First-principles data

chalcopyrite ZnGeP2 [I-42d], gap: own, wavelength: 589, thickness: 500 by r²SCAN with independent particles and r²SCAN's gap => spread of the onset of absorption between polarisations 0.07 eV, absorption coefficient at 589 nm 2.18 per μm, limiting solar efficiency of a film 500 nm thick 15.9 %, electronic permittivity by independent particles 10.82 [measured: electronic permittivity 10.07 (chalcopyrite)]
SnO(SO4) [Pnma], gap: HSE06, wavelength: 589, thickness: 500 by r²SCAN with independent particles and HSE06's gap => spread of the onset of absorption between polarisations 0.69 eV, absorption coefficient at 589 nm 0.00 per μm, limiting solar efficiency of a film 500 nm thick 0.0 %, electronic permittivity by independent particles 2.82, Abbe number 54.6